CsI₆LaLiNa [No. 146] / PBEsol / static εr 8.3
C15 Co₂Zr, uniaxial strain ∥ [001]: -0.8% / HSE06 / D(E) averaged from about 0.2 eV below to about 0.2 eV above EF 0.871 states/eV per atom
zinc-blende GaN [F-43m], +3% uniaxial strain along [111] / Tersoff (force field) / energy relative to the unstrained structure 10.04 meV/atom / uniaxial stress (tension positive) 9.471 GPa
AlGaAsSb [Cc] / PET-OMAD-S (machine-learned potential) / heat of formation -0.23 eV atom⁻¹